Calculated properties

[r2SCAN+rVV10] Pb2SbBr in R-3m, (0001) surface: IP = 4.7 eV
[r2SCAN meta-GGA] Hg3Cd4Te6I2 in P3m1, (11-21) surface (remark: perhaps lowered by a distortion): γ_surf = 0.2 J m-2
[r2SCAN meta-GGA] TiTa₂VCr₅ in No. 164: formation energy per atom = 0.0 eV per atom
[PBEsol+DMFT at 600 K with a fixed double counting, paramagnetic] HfMoMn₄Al₂ in No. 123, double counting: fixed, bands: pbesol, kelvin: 600: energy gap from paramagnetic DMFT = 0.0 eV, correlation-induced mass enhancement calculated with DMFT = 3.26, coefficient of the T-linear electronic heat capacity per formula unit in DMFT = 118.4 mJ/(mol K²), largest long-lived local moment along one axis in paramagnetic DMFT = 1.72 μ_B, largest DMFT instantaneous on-site magnetic moment (z component) = 2.57 μ_B
[r2SCAN+rVV10] HoMnPS in No. 156: average volume per atom = 22 Å³ per atom
[HSE06 hybrid DFT] KMgAlIrO₆ in No. 149: calculated energy band gap = 2.0 eV
[r2SCAN meta-GGA] AgAs₁₅O₄₀ in No. 5: crystal density = 4.44 g cm⁻³, formation energy with respect to competing phases = 62 meV atom⁻¹, cohesion energy = 3.90 eV per atom
[r2SCAN+rVV10] YBi₂SbTe₆ in No. 22: crystal density = 6.48 g cm⁻³, cohesion energy = 3.27 eV per atom
[r2SCAN+rVV10] Fe₃Ge(211) surface in No. 221: work function = 4.5 eV
[r2SCAN+rVV10] Co₂NiCu₃As₃ in No. 129 (remark: the magnetic order is undecided): net magnetization = 0.0 μB/atom
[r2SCAN meta-GGA] Rh₄GeTe₃ in No. 63: modulus of rigidity = 37 GPa, Young's modulus of elasticity = 102 GPa
[r2SCAN meta-GGA] Ti₆IrCu in No. 99: formation energy per atom = -0.3 eV per atom
[r2SCAN+rVV10] PrZrCl7 in P-1: average volume per atom = 28 Å³ per atom
[r2SCAN meta-GGA] Fe2As in Amm2, (102) surface: γ_surf = 0.7 J m-2
[r2SCAN meta-GGA] K3MnGa2O6(OH)4 in P1: crystal density = 2.76 g cm⁻³, formation energy with respect to competing phases = 41 meV atom⁻¹, cohesion energy = 4.06 eV per atom
[r2SCAN meta-GGA] W₂B in No. 141: crystal density = 17.12 g cm⁻³, formation energy with respect to competing phases = 28 meV atom⁻¹, cohesion energy = 7.61 eV per atom, total DOS at the Fermi energy = 0.40 per eV per atom; vs experiment: W2B (γ, tetragonal, I4/mcm): density = 17.14 g/cm³
[r2SCAN+rVV10] ZnCr₂ZrSe₆ in No. 8: net magnetization = 0.0 μB/atom
[r2SCAN meta-GGA] Nb3AlC in Cmcm: average volume per atom = 15 Å³ per atom
[r2SCAN meta-GGA] V₃W₅Cu₂ in No. 99: formation energy per atom = 0.1 eV per atom
[r2SCAN meta-GGA] RbPO₃ in No. 160: net magnetization = 0.0 μB/atom
[r2SCAN meta-GGA] LiBO2 in Cc: bulk modulus B = 170 GPa
[r2SCAN meta-GGA] TiCo₃B in No. 127: calculated energy band gap = 0.0 eV
[r2SCAN meta-GGA] Fe₃Ru₄Al₈ in No. 166: crystal density = 6.43 g cm⁻³, formation energy with respect to competing phases = 142 meV atom⁻¹, cohesion energy = 5.00 eV per atom, total DOS at the Fermi energy = 0.36 per eV per atom
[r2SCAN+U] NaMoO2 in I41/amd: largest atomic magnetic moment = 1.75 μ_B, net magnetization = 0.00 T, FM stabilisation energy against the most favourable competing order = -106 meV per magnetic atom
[r2SCAN meta-GGA] CaYH4 in P4/mmm, (100) surface: work function = 2.4 eV
[r2SCAN+rVV10] FeSnSe₃ in No. 66: net magnetization = 0.0 μB/atom
[r2SCAN meta-GGA] MgGa₄O₂ in No. 12, treated as non-magnetic: crystal density = 5.11 g cm⁻³, cohesion energy = 3.79 eV per atom, total DOS at the Fermi energy = 0.151 per eV per atom
[r2SCAN+U] Cu₂MgO₄ in No. 74: bulk modulus B = 143 GPa
[r2SCAN+rVV10] Ag₂RhSiSe₅ in No. 2: formation energy per atom = -0.4 eV per atom
[r2SCAN+U] BiMnO(BO3) in Pnma, (101) surface: γ_surf = 0.5 J m-2
[r2SCAN+U] MnFe₂O₄ in No. 74: formation energy per atom = -1.8 eV per atom; vs experiment: MnFe2O4 (cubic, Fd-3m): formation enthalpy = -1228.8 kJ/mol (298 K)
[the RPA on the bulk modulus (on r2SCAN's orbitals)] Hf3ZnC2 in P63/mmc: RPA bulk modulus = 153 GPa